Simulation summary

Ti-Ta-Mo compound TiTa2Mo3 (space group P4/mmm, #123)
functional: EAM (force field)
K_0: 205 GPa